Simulation summary

Compound, Method, Interface binding energy [meV Å⁻²], Interlayer separation [Å], Dipole-induced potential step at the interface [eV]
MgAl2Se4/MoSSe heterobilayer, r2SCAN+rVV10, 14.2, 3.57, -0.0934
MgCl2 on PtSeS, r2SCAN+rVV10, 10.8, 3.35, -0.125
MoTeS on ZrS2, r2SCAN+rVV10, 15.5, 3.33, -0.0201
BiOCl/ZrNI heterobilayer, r2SCAN+rVV10, 12.8, 3.53, -0.0221